Calculated properties

transition state 1 of the reaction in which water, aided by H3PO4, splits the Si–Ge bond of the SiGe cluster model Si(GeH3)2(OH)-GeH3 in aqueous solution (3 further explicit waters, etchant at 1 mol/L, direct path with no adduct; at this point: Si-O forms, Si-Ge breaks and H transfer) was studied in B3LYP-D4/C-PCM, where its silicon–germanium separation along the bond to the leaving group equals 3.385 Å, its magnitude of the imaginary frequency ν‡ equals 32 cm⁻¹, its length of the forming Si–O bond equals 1.705 Å and its forming bond–leaving group bond angle equals 172 °.
the reaction Ti(N(CH3)2)3(Cp)* → Ti(N(CH3)2)3* + (Cp)* on Si-terminated C49-TiSi2(021) (axes a < c < b) was studied in rev-vdW-DF2 (remark: this method puts whole depositions too far uphill), where its reaction energy for separately adsorbed reactants and products equals -0.65 eV.
Within G0W0@ωB97X-D3(BJ)//ωB97X-D3(BJ), gaseous IrCp(SMe2) (name: (cyclopentadienyl)(dimethyl sulfide)iridium) (remark: not checked against measurements; a ground state's spin is unsure) is found to have a negative of the energy of occupied level 13 relative to vacuum, counted from the highest, degenerate levels grouped of 14.0 eV, a negative of the energy of occupied level 14 relative to vacuum, counted from the highest, degenerate levels grouped of 14.4 eV, a negative of the energy of occupied level 15 relative to vacuum, counted from the highest, degenerate levels grouped of 14.8 eV, a negative of the energy of occupied level 16 relative to vacuum, counted from the highest, degenerate levels grouped of 15.4 eV, a negative of the energy of occupied level 17 relative to vacuum, counted from the highest, degenerate levels grouped of 17.4 eV and a negative of the energy of occupied level 18 relative to vacuum, counted from the highest, degenerate levels grouped of 17.7 eV.
Within rev-vdW-DF2, a single H atom bound to the Ru(10-15) slab already carrying 1.8 C2H5C5H4 fragments per nm² (supercell area of 1.69 nm²) (remark: this method missed its lab check on clean surfaces) is found to have a reaction energy of formation from gaseous H2 of -0.70 eV.
the decomposition of adsorbed SiF2N(CH3)2 to adsorbed SiFN(CH3)2 and adsorbed F on silicon-terminated HfSi(210) (indexed with b < c < a) was studied in harmonic transition-state theory on r²SCAN+rVV10//rev-vdW-DF2 (remark: the same calculation in rev-vdW-DF2 missed its lab check on barriers), where its log10(k_f/s⁻¹) at 200 °C equals 9.1, its log10(k_f/s⁻¹) at 300 °C equals 9.8, its log10(k_f/s⁻¹) at 400 °C equals 10.3 and its base-10 logarithm of the per-site reverse rate constant in s⁻¹ at 300 °C and unit coverages equals 7.8.
Within r²SCAN+rVV10, a surface W atom (bonded to 10 W, and to Cl of the adsorbate; level with the adsorbate-free surface's top heavy atom; one of 2 alike) beside intact adsorbed ZrCl4 on bare W(110) surface (coverage = 0.88/nm2) (remark: partly dissociated, with a bond stretched by over 18%) is found to have a minimum W–W bond length of 2.68 Å, an upper end of the W–W bond-length range of 3.19 Å and a W–Cl bond length to the adsorbate of 2.57 Å.
C_Ga near the Si3N4/GaN polar-face interfaces (distance from interface 1 5.7 Å, within GaN, (0001) Ga-face in contact with Si3N4) was studied in HISS (remark: one site in one model; the same calculation in HSE06 missed its lab check), where its trap energy E_T − E_V for the +1/0 transition, with respect to the GaN valence band equals 3.43 eV.
perovskite SrZrO3 with 1 La for Sr and 1 Na for Sr in 8 formula units (lowest arrangement found, stress-free, space group Pm, pseudocubic axes a ≤ b ≤ c, single domain at 0 K and fixed strain) was studied in PBEsol (remark: not checked against measurements; the cell is polar, so this may be a frozen ferroelectric's response), where its large-signal ε_r (E ∥ b, ±1 MV/cm) equals 37.2, its induced dipole moment per unit volume along b at 1 MV/cm (dielectrically stiffer sense) equals 3.17 μC/cm2, its dielectric energy density at 1 MV/cm applied in the less easily polarised sense of the b axis equals 1.57 J/cm³, its electric-field-induced polarisation under 1 MV/cm in the more polarisable sense of the b axis equals 3.24 μC/cm2 and its stored energy density ∫E dP from 0 to 1 MV/cm along b, on the softer side of the P–E curve equals 1.61 J/cm³.
Within PBEsol on rescaled r²SCAN geometries, a freestanding (0001) thin film (t = 0.52 nm) of Al3Pd2 [No. 164] (atomic layers: 5, termination: Al on Pd (both surfaces), as-cut outer layer spacing: 1.02 Å) (remark: not checked against measurements) is found to have a per-atom excess energy E_exc vs. bulk (0 K) of 0.588 eV/atom and an excess energy normalized by the nominal surface area at 0 K of 1.54 J/m².
Within HSE06 on r²SCAN geometries, an O atom (bonded to 1 In and 3 Zn; to 1 In and 2 Zn without the defect; 3.37 Å from the defect) at two interstitial H from a split H2 (charge 0; as one H on metal and a hydroxyl; the metals nearest to either H are Zn at 1.9 Å, In at 1.9 Å, Ga at 2.4 Å, In at 2.5 Å and Zn at 3.2 Å) in low-density a-InGaZnO4 (ρ = 4.75 g/cm³) (remark: such values missed their lab check; a learned potential made the glass) is found to have a ¹⁷O quadrupolar coupling constant C_Q of -1.18 MHz.
Within r²SCAN+rVV10, wurtzite Zn0.67Mg0.33O with Se on 4.17% of the anion sites (stress-free, one quasi-random Zn32Mg16O46Se2 cell) (remark: not checked against measurements) is found to have a longitudinal acoustic velocity along c (open circuit) of 6.65 km/s.
Sb-site C at the 90° Ga-core Shockley partial in GaSb [No. 216] (Burgers vector 1/6⟨112⟩, line along ⟨110⟩, glide plane (111), core structure: glide set, with the double-period reconstruction, one defect per 17.3 Å of line) was studied in HSE06 on r²SCAN geometries (remark: the same calculation in r2SCAN missed its lab check in Si; includes the potential of a charged line, which depends on the cell; an electronic state is unsure), where its binding energy to the dislocation (positive = attractive) at a Fermi level 0.1 eV above the VBM equals 0.71 eV and its binding energy to the dislocation (positive = attractive) at a Fermi level 0.68 eV above the VBM equals 0.21 eV.
Within HSE06 ΔSCF on r²SCAN+rVV10 geometries, an Al atom (bonded to 3 Cl, and to O of the surface) of intact adsorbed AlCl3 on AlN(10-10), with one OH on each top Al and one H on each top N (coverage 1.08 per nm²) (remark: its lab check passed, but had no case like this; the surface is metastable, as it has a lower form; a bond of the surface opens) is found to have a ΔE_B(Al 2p3/2) relative to the substrate line of 0.64 eV.
a N3≡Ga• dangling bond near the Al2SiO5/GaN(0001) interface (0.9 Å into the GaN from interface 1, the Ga face, (0001), of GaN against Al2SiO5, total charge 0, reaction: Ga-H + H′2 → Ga-H′ + HH′) was studied in RPBE (remark: one path at one site in one model; not checked against measurements), where its E_rel of the initial state (ref. charge-neutral passivated site alone and free H2) equals 1.33 eV, its transition-state energy relative to the isolated neutral passivated site and gas-phase H2 equals 2.26 eV and its final-state energy relative to the isolated neutral passivated site and gas-phase H2 equals 1.62 eV.
An N atom (bonded to 2 C and Si, and to Pd of the surface; one of 2 alike) of intact adsorbed SiMe2(NMe2)2 on bare Pd(111) surface (coverage = 0.95/nm2) was studied in r²SCAN on r²SCAN+rVV10 geometries, where its N Bader charge (ground state) equals -1.41 e, its Bader charge of N with the core hole (hole charge included) equals -1.29 e and its extra electrons in the adsorbate's Bader volumes with the core hole relative to the ground state (overestimate of charge transfer) equals 0.48.
The ligand transfer F* + Hhfac → hfac* + HF, which hands hfac to a top Al atom (originally bonded to 5 F) on α-AlF3(11-20) slab (1.39 nm² supercell) was studied in RPBE//r²SCAN+rVV10 (remark: not checked against measurements; includes a rearrangement after desorption), where its product desorption energy equals -0.64 eV.
Within HSE06 on r²SCAN+rVV10 geometries, brookite TiO2 with 2 Mg for Ti and 2 O vacancies in 8 formula units (lowest arrangement found, stress-free, space group P-1) (remark: not checked against measurements; the brookite cell is partly reconstructed; the brookite cell's phonons weren't tested) is found to have a calculated electronic band gap of 4.5 eV.
Zn on Ga's site next to interstitial H in zinc-blende GaAs [F-43m] (charge 0, C3v symmetry, local vibrational mode: the 2nd highest of 2, a bend or wag of H across its bonds to As and Zn, 2-fold degenerate) was studied in RPBE at r²SCAN's lattice, where its harmonic vibrational frequency (64-site supercell, single k-point) equals 360 cm⁻¹.
Within rev-vdW-DF2//r²SCAN+rVV10, the reaction B(CH3)3(g) → B(CH3)2* + CH3* (dissociative adsorption) at two neighbouring top atoms (bare C and bare C) on otherwise H-covered (000-1) surface of 4H-SiC (0.98 nm² supercell) (remark: not checked against measurements) is found to have an E(product) − E(separated reactants) of -3.69 eV.
Within r²SCAN ΔSCF on r²SCAN+rVV10 geometries, an O atom (in Cl2MoO2; bonded to Mo, and to Si of the surface) of reacted MoO2Cl2 (turned into Cl3MoO2 (with Cl from the slab, on Si)) on (2×1)-reconstructed Si0.5Ge0.5(100) with each dimer atom capped by a single Cl (coverage = 0.82/nm2) (remark: not checked against measurements; one random arrangement of the alloy; other products may be lower; less sure, as electrons probably drifted into a level that the hole pulls down) is found to have an E_B(O 1s) − E_B(O 1s, O bonded to Mo in MoO2Cl2 gas) of -1.65 eV and a final-state relaxation contribution to the O 1s chemical shift from oxygen bonded to molybdenum in the free MoO2Cl2 molecule of -1.88 eV.
Within HSE06-D3(BJ) on r²SCAN+rVV10 geometries, a bilayer of boron phosphide on MoSSe (Se-Mo-S from the bottom) midway between AbA Bc and AbA Ca stacking (stacking sequence read from the bottom up, capital letters denote anions, lattice-matched by strain) (remark: not checked against measurements) is found to have an electrostatic potential difference (vacuum above minus vacuum below) of -628.7 mV.
Within RPBE//rev-vdW-DF2, the reaction HF* → F* + H* on Ru/Si-terminated CsCl-type RuSi(110) precovered with 10.3 F per nm² (supercell area of 0.97 nm²) (remark: the layer has a lower arrangement that the search missed; the barrier may be too high, as the path starts above the reactants' lowest state; the surface itself rearranges; counts from the reactant's rearranged layer; the top may be too high, as its layer is in a higher form than the reactant's; the search may have missed a lower arrangement of the layer; may include a further rebuilding of the surface; the layer is metastable; a lower path, on which other bonds change too, may exist; it binds differently on the clean surface) is found to have a ΔE_TS relative to the clean surface (gas-phase reference for both) of 1.07 eV.
The band of the Si-O stretch of O bonded to Ga and Si (one mode per cell) at the reacting site after the step O-SiMe3* + GaMe3 → O-GaMe2* + SiMe4 (earlier: SiMe3(NMe2) binds at O-H and loses NMe2 as HNMe2) on alpha-cristobalite SiO2 (101) surface carrying 4.9 × 10¹⁴ single silanols/cm² (1.6 nm² surface cell) was studied in PBEsol (remark: such values missed their lab check in r2SCAN+rVV10; the product may have lower forms), where its harmonic wavenumber equals 986 cm⁻¹.
Within rev-vdW-DF2, adsorbed SiH2I on the Ni-terminated δ-phase Ni2Si(100) slab (lattice parameters b < a < c) with a preadsorbed Si coverage of 13.4 nm⁻² (supercell area of 1.05 nm²) (remark: this method missed its lab check on clean surfaces; the surface itself rearranges) is found to have an energy of formation from SiH4(g), HI(g) and H2(g) of -1.87 eV.